DFT results

When Cu substituting for Fe in Mn2FeCo (Pmm2) (1 in 8) is calculated with r2SCAN, the unit cell dimension a is 2.442 Å, the cell parameter along the b axis is 3.889 Å, the unit-cell parameter c is 4.275 Å, the avg. dopant–NN distance (12 neighbors) is 2.457 Å and the volume change per atom is 0.507 %.

When a Li_Ag center (site 3 of 5) in Sn₂Ag₅Pd (P3m1) (x_Li = 20%) is calculated with PBEsol, the D(E) averaged from about 0.4 eV below to about 0.4 eV above E_F is 0.328 states/eV per atom.

We ran PET-OMAD-S (machine-learned potential) on Hg₂Ag₄SiGeSe₄Te₄ (C2) and found that its maximum zone-centre phonon frequency ω_max of the modelled cell is 368.6 1/cm and its mixing enthalpy with respect to C2 Ag₂HgGeSe₂Te₂ and C2 Ag₂HgSiSe₂Te₂ is 0.442 meV atom⁻¹.

We ran HISS on LaPdZn2Si (Imm2) and found that its D(E) averaged from about 0.2 eV below to about 0.2 eV above E_F is 0.358 states/eV per atom.

We ran r2SCAN on a Ga_Ge center in CuGePS (R3m) (1 out of 13) and found that its unit cell dimension a is 3.743 Å, its unit-cell parameter c is 18.48 Å, its avg. dopant–NN distance (4 neighbors) is 2.347 Å and its volume change per atom is -0.152 %.

When NbTa₂Hf₄C₇ (C2/m) is calculated with PET-MAD-S 1.6 (machine-learned potential), the polycrystalline transverse sound velocity is 3.629 km/s and the θ_D from the mean sound velocity is 524.8 K.

When an Agᵢ[0] center in In₂ZnAg₉ (P4/mmm) (supercell size: 24 atoms) is calculated with BLYP, the D(E) averaged from about 0.4 eV below to about 0.4 eV above E_F is 0.278 states/eV per atom.

When a V_Zr[0] center (site 2 of 3) in Zr₅YN₆ (C2/m) (supercell size: 36 atoms) is calculated with r2SCAN+rVV10, the D(E) averaged from about 0.4 eV below to about 0.4 eV above E_F is 0.247 states/eV per atom.

When a V_Ni[0] center in Ga₃AuNi₄ (P4/mmm) (supercell size: 32 atoms) is calculated with PBEsol, the D(E) averaged from about 0.4 eV below to about 0.4 eV above E_F is 0.486 states/eV per atom.

We ran r2SCAN on the NbTi₂CN₂ (100) surface (I4mm) (slab thickness = 7.6 Å) and found that its surface energy is 3.08 J/m².

When a Pd_Ir center in IrCuLaGe₂ (I4̄m2) (1 out of 5) is calculated with HSE03, the D(E) averaged from about 0.4 eV below to about 0.4 eV above E_F is 0.481 states/eV per atom.

We ran r2SCAN+rVV10 on a Fe_V center (site 2 of 2) in AuV₄C₂S (P6̄m2) (1 out of 16) and found that its substitution energy E_sub is 2.06 eV.

We ran SG4 on the (10-10) surface of Hf3IrAu2Al3 (P-62m) (11.6 Å film) and found that its D(E) averaged from about 0.2 eV below to about 0.2 eV above E_F is 0.514 states/eV per atom.

We ran HSE06 on ScHf2N3 (P-3m1) and found that its computed energy band gap is 0.00 eV.

When Sb substituting for Nb (site 1 of 2) in a sheet of Nb2Se3 (1 in 14) is calculated with PBEsol, the D(E) averaged from about 0.4 eV below to about 0.4 eV above E_F is 0.430 states/eV per atom.

When As9Se4S2 (P-1) is calculated with rev-vdW-DF2 (remark: doubtful: the cells may differ in a second way, such as a distortion that only some of them made, so their differences needn't come from the stated change), the mean atomic volume is 21.7 A^3/atom.